First-principles data

When CdAuAlS4 (R3m) is calculated with MACE-MPA-0 (machine-learned potential) (remark: doubtful: it relaxed to a cell whose proportions differ from the given one's by over 8%; without LO-TO splitting), the top zone-centre optical mode is 425 cm^-1.

When Na$_{2}$TaNbO$_{6}$ (R3, #146) is calculated with PBE (remark: without LO-TO splitting), the top zone-centre optical mode is 899 cm^-1.